Computed values

## Au<sub>4</sub>C<sub>6</sub>Se<sub>3</sub>S<sub>3</sub> (P1)
DFT (PBEsol) results
formation energy: 0.2 eV/atom

## fergusonite YNbO<sub>4</sub>, Te substituting for Nb (Te<sub>Nb</sub>), 1/8 substitution
DFT (PBEsol) results
net spin moment of the cell: 1 μB
largest spin moment on one atom: 0.164 μB

## ScPdAuZn (F-43m), (110) face, 11.3 Å thick film
DFT-LDA results
remark: doubtful: the k-mesh, or the interpolation on it, may be too coarse
density of states within about 0.2 eV of the Fermi level: 0.610 states/eV per atom

## YNiAl<sub>2</sub> (Cmmm), (100) face, 6.2 Å thick film
MACE-MPA-0 (machine-learned potential) results
surface energy: 1.3 J/m2

## ZrTa<sub>2</sub>Al<sub>4</sub> (I4/mmm)
DFT (PBEsol) results
density of states within about 0.2 eV of the Fermi level: 0.321 states/eV per atom
shear modulus (Hill average): 95.93 GPa
Young's modulus (Hill average): 235.2 GPa
elastic constant C11: 244.1 GPa
elastic constant C12: 107.9 GPa
elastic constant C13: 76.95 GPa

## Mn<sub>3</sub>O<sub>4</sub> (I4<sub>1</sub>/a), neutral O-site vacancy (V<sub>O</sub>), O-rich limit, 28-atom supercell
DFT (PBEsol) results
formation energy: 4.2 eV

## Ga<sub>4</sub>AlPSb<sub>4</sub> (Imm2), (100) face, 6.4 Å thick film
rev-vdW-DF2 results
remark: doubtful: it includes the strain energy of another functional's geometry
surface energy: 0.6 J/m2

## Ti<sub>6</sub>C<sub>2</sub>O (P4<sub>2</sub>/mnm), (001) face, 4.6 Å thick film
DFT (r2SCAN) results
surface energy: 3.2 J/m2

## CaIrGa<sub>6</sub> (P4/mmm)
DFT-LDA results
density of states within about 0.4 eV of the Fermi level: 0.331 states/eV per atom

## HfZrTaSe<sub>6</sub> (P3m1), Te substituting for Se (Te<sub>Se</sub>) (site 2 of 6), 1/24 substitution
OFR2 results
density of states within about 0.4 eV of the Fermi level: 0.293 states/eV per atom

## CuAgAu<sub>2</sub>Ga<sub>4</sub>O<sub>8</sub> (C2/m)
DFT (r2SCAN) results
electron effective mass: 0.57 m_e

## Cu<sub>3</sub>SbS<sub>4</sub> (Pmn2<sub>1</sub>), Ta substituting for Sb (Ta<sub>Sb</sub>), 1/4 substitution
vdW-DF2 results
remark: doubtful: it includes the strain energy of another functional's geometry
substitution energy: -3.1 eV